crystal	system	theory	remark	result
methylated amorphous SiO2 (a model of SiOCH), with 2.8 Si-CH3 and 1.4 OH per nm², carrying the product of O-H* + Ru(C6H6)(chd) → O-Ru(C6H6)(chd·H)*	H2 adsorbed, 1.45 nm² cell, gas at 10 Pa	transition-state theory on optB88-vdW//r2SCAN+rVV10	not checked against measurements; one patch of a glass that a learned potential made; the slab may have a lower form	common logarithm of the fraction of sites occupied by the intact molecule at equilibrium at 250 °C, disregarding reactions -7.6
gas-phase dissociation n-C3F7 → CF3CF2CF + F	parent molecule: heptafluoropropyl radical	r2SCAN-D4//ωB97X-D3(BJ)	not checked against measurements	D_0 5.15 eV
monoclinic (P21/c) HfO2 with Y on 3.12% of the cation sites, Sc on 3.12% of the cation sites and compensating vacancies on 1.56% of the O sites	stress-free, one quasi-random Hf30YScO63 cell	HSE06 on r2SCAN+rVV10 geometries	not checked against measurements	HOMO energy relative to the polar Pca2_1 phase, anion-aligned 0.01 eV; conduction band minimum relative to that of the polar Pca21 phase (aligned at the anions) 0.18 eV
wurtzite AlN co-doped with Mg (12.5% of cation sites) and Hf (12.5% of cation sites)	stress-free, one quasi-random Al36Mg6Hf6N48 cell, uniform polarization reversal through the layered hexagonal structure	r2SCAN+rVV10	not checked against measurements	polarization reversal barrier 116.4 meV per formula unit; ΔE between final and initial polarization states, E_final − E_initial, with dopants kept on their original sites -6.6 meV per formula unit; spontaneous polarization Ps (half the switched charge along c) 118.7 μC cm⁻²